crystal & symmetry & case & method & result \\
\hline
CoRuNi & P3m1, No. 156 & - & vdW-DF-cx & density of states within about 0.4 eV of the Fermi energy 1.419 states/eV per atom; largest atomic spin magnetic moment 1.394 μB \\
Be$_{5}$Fe$_{2}$Al$_{4}$ & C2/m, No. 12 & -3.6% biaxial strain in the (001) plane & WC & density of states within about 0.4 eV of the Fermi energy 0.377 states/eV per atom \\
PtCrO$_{2}$ & C2/m, No. 12 & - & AM05 & density of states within about 0.4 eV of the Fermi energy 0.204 states/eV per atom; largest atomic spin magnetic moment 2.558 μB \\
W$_{2}$MoN$_{3}$ & P3m1, No. 156 & -1% biaxial strain in the (0001) plane & r²SCAN+rVV10 & density of states within about 0.4 eV of the Fermi energy 0.650 states/eV per atom \\
FePtAuNi & Pmmm & - & WC & density of states within about 0.4 eV of the Fermi energy 0.969 states/eV per atom; largest atomic spin magnetic moment 3.131 μB \\
hexagonal Mg$_{2}$Ni & - & - & r2SCAN meta-GGA & density of states within about 0.4 eV of the Fermi energy 0.484 states/eV per atom \\
Au$_{2}$HgSn & P-6m2, No. 187 & at 0.5 GPa & r2SCAN meta-GGA & density of states within about 0.4 eV of the Fermi energy 0.331 states/eV per atom \\
HfW$_{3}$O$_{8}$ & C2/m, No. 12 & - & LAK & density of states within about 0.4 eV of the Fermi energy 0.399 states/eV per atom \\
Fe$_{7}$Co$_{4}$Ni$_{3}$ & P4/mmm, No. 123 & - & RPBE & density of states within about 0.4 eV of the Fermi energy 0.931 states/eV per atom; electron spin polarization in an energy window around E$_{F}$ -64.47 %; largest atomic spin magnetic moment 2.791 μB \\
Ba4O12SbScTa2 & P4/mmm & uniaxially strained by -2% along [110] & GGA-PBEsol & density of states within about 0.4 eV of the Fermi energy 0.138 states/eV per atom; ΔE vs. the undeformed cell 5.209 meV atom⁻¹; uniaxial stress (tension positive) -5.978 GPa \\
Ta$_{2}$W$_{2}$S$_{5}$Se$_{3}$ & Cm, No. 8 & +1.5% biaxial strain in the (100) plane & optB88-vdW & density of states within about 0.4 eV of the Fermi energy 0.398 states/eV per atom; ΔE vs. the undeformed cell 6.735 meV atom⁻¹; average in-plane normal stress (+ tensile, − compressive) 3.476 GPa \\
Ru$_{4}$Pt$_{2}$NiAl$_{7}$ & P4mm, No. 99 & -2.4% uniaxial strain along [110] & r2SCAN meta-GGA & density of states within about 0.4 eV of the Fermi energy 0.418 states/eV per atom; ΔE vs. the undeformed cell 7.667 meV atom⁻¹; uniaxial stress (tension positive) -7.719 GPa \\
InBP$_{2}$ & P3m1, No. 156 & - & GGA-PBEsol & density of states within about 0.4 eV of the Fermi energy 0.107 states/eV per atom \\
ZrNi$_{6}$Si$_{6}$ & P6/mmm, No. 191 & -0.75% uniaxial strain along [0001] & DFT-LDA & density of states within about 0.4 eV of the Fermi energy 0.554 states/eV per atom \\
W$_{3}$MoSe$_{3}$Te$_{5}$ & Pm, No. 6 & -0.8% uniaxial strain along [010] & DFT-LDA & density of states within about 0.4 eV of the Fermi energy 0.295 states/eV per atom \\
Ti$_{5}$Ge$_{3}$ & P6$_{3}$/mcm, No. 193 & - & GGA-PBEsol & density of states within about 0.4 eV of the Fermi energy 0.727 states/eV per atom \\